Formula  Space group  Theory  Density of states within about 0.4 eV of the Fermi level [states/eV per atom]
Sr2Pt3AuSi4  P-4m2  optB86b-vdW  0.430